According to HSE06+D3(BJ), As4 S1 Se2 (R-3m) (P = 1.5 GPa) has a computed band gap of 0.00 eV.

According to HSE, O8 Sc1 V2 Y1 (I-4m2) has a computed band gap of 4.26 eV.

At the B3LYP level, As1 Ge4 Sb3 Sr2 (Cm) (remark: doubtful) shows a computed band gap of 0.61 eV.

According to HSE, stannite Ag2CdGeSe4 has a computed band gap of 0.88 eV.

According to HSE, Be1 Ge2 Mg1 P4 (I-4) (fixed MgBeSi2P4 cell) has a computed band gap of 1.86 eV.

At the HSE level, Ag1 Ga2 I1 S3 (Cm) shows a computed band gap of 2.10 eV.

According to HSE06+D3(BJ), Hf2ZrS4Se2 (P3m1) has a computed band gap of 1.14 eV.

According to WC, Hf2 In1 Mo1 (P4/mmm) (P = 4 GPa) has a computed band gap of 0.00 eV.

At the r²SCAN level, Ga2Al2N3P (Cmm2) shows a computed band gap of 0.45 eV.

At the r²SCAN level, Re1 Rh2 (Cmcm) ((010)-plane biaxial strain: +2%, cell clamped out of plane) shows a computed band gap of 0.00 eV.

At the DFT-LDA level, Ga4 N1 P2 Sb1 (P3m1) shows a computed band gap of 0.00 eV.

According to r2SCAN+SOC, Ag2 Ge1 S1 Se2 (Imm2) has a computed band gap of 0.00 eV.

At the r²SCAN level, Ga1 Ir1 Ru1 V1 (F-43m) (P = 4.5 GPa) shows a computed band gap of 0.00 eV.

According to r2SCAN+rVV10, HfS (F-43m) has a computed band gap of 0.00 eV.

At the LDA+SOC level, Cd1 Cl1 Fr1 I2 (P4/mmm) shows a computed band gap of 0.00 eV.

According to HSE, C2 Ge1 Si1 (R3m) (+1% uniaxial deformation along [0001]) has a computed band gap of 1.07 eV.